DFT results

crystal  space group  theory  density of states within about 0.2 eV of the Fermi energy [states/eV per atom]  average electron speed at the Fermi level [10⁵ m/s]
tetragonal AlCoRhTi  P4mm  rSCAN  0.616  2.782